crystal & case & functional & remark & (+1/-2) charge transition level above the VBM of GaAs [eV] \\
\hline
Ga vacancy near the Al2O3/Ga-terminated GaAs(001) interface & IF 1, upper cation-terminated (001) GaAs face against Al2O3, depth 6.1 Å in GaAs, NN: 4 As & r²SCAN & one site in one model; the defect moves or rebonds away from this site; not converged with the cell's size; the same calculation in HSE06 missed its lab check & 0.21 \\